Crystal	Space group	Case	Functional	Remark	Result	observed
AlPSe3	C2/m	-	r²SCAN+D3(BJ)	-	unit-cell parameter a 17.06 Å; b 3.457 Å; c-axis lattice parameter 10.01 Å	-
Hf2NbSnS8	P2/m	As-on-S substitution (next to 1 Hf and 2 Sn), 1 of 16 replaced	r²SCAN+D3(BJ)	-	unit-cell parameter a 5.903 Å; b 3.576 Å; c-axis lattice parameter 12.65 Å; mean distance between the dopant and its 3 nearest neighbours 2.669 Å; per-atom volume change ΔV/V0 1.976 %	-
Zn8SeTe7	Pmm2	-	r²SCAN	-	unit-cell parameter a 4.287 Å; b 8.578 Å; c-axis lattice parameter 12.09 Å; density ρ 5.586 g/cm^3; mean NN distance 2.598 Å; average nearest-neighbor distance around Zn (CN = 4) 2.624 Å	-
HfNi3Zn2	P-3m1	-	r²SCAN	-	unit-cell parameter a 4.174 Å; c-axis lattice parameter 10.30 Å; density ρ 10.38 g/cm^3; mean NN distance 2.492 Å; closest atom–atom distance 2.401 Å	-
NbAsSe5	-	Ta substituting for Nb in a sheet, 1 in 4	r²SCAN	-	unit-cell parameter a 3.604 Å; b 11.03 Å; out-of-plane distance between the outermost atoms 7.537 Å; mean distance between the dopant and its 8 nearest neighbours 2.680 Å; areal strain based on area per atom 0.169 %	-
Mg5AgZn2	I4/mcm	Cd-on-Zn substitution, 25% Cd doping	r²SCAN	doubtful: the k-mesh, or the interpolation on it, may be too coarse	unit-cell parameter a 7.146 Å; c-axis lattice parameter 12.43 Å	-
CdGeAs2	P-4m2	-	r²SCAN	-	unit-cell parameter a 4.070 Å; c-axis lattice parameter 6.144 Å; density ρ 5.464 g/cm^3; mean NN distance 2.519 Å; average nearest-neighbor distance around Ge (CN = 4) 2.486 Å	CdGeAs2 (I-42d): density 5.6 g/cm³ (crystalline state)
Cu5Si2S7	P1	Ni-on-Cu substitution (site 3 of 3), 1 of 10 replaced	r²SCAN	-	unit-cell parameter a 5.255 Å; b 6.326 Å; c-axis lattice parameter 8.160 Å; mean distance between the dopant and its 4 nearest neighbours 2.265 Å; per-atom volume change ΔV/V0 -0.108 %	-
TlIrCrO6	P312	-	GGA-PBEsol	doubtful	unit-cell parameter a 5.082 Å; c-axis lattice parameter 4.760 Å	-
brucite-type H2CoO2	-	-	r²SCAN+rVV10	-	unit-cell parameter a 3.120 Å; c-axis lattice parameter 4.511 Å; density ρ 4.058 g/cm^3; mean NN distance 1.192 Å; mean interlayer distance 4.511 Å	a = 3.2, c = 4.66 Å (CdI2 type (C6)), density 3.81 g/cm³ (β, C6 type)
CrP	P-6m2	S substituting for P, 5.56% S	r²SCAN	-	unit-cell parameter a 3.071 Å; c-axis lattice parameter 2.972 Å; mean distance between the dopant and its 6 nearest neighbours 2.305 Å; per-atom volume change ΔV/V0 0.094 %	-
In8P7As	Pmmm	-	r²SCAN	-	unit-cell parameter a 3.893 Å; b 7.805 Å; c-axis lattice parameter 11.05 Å	-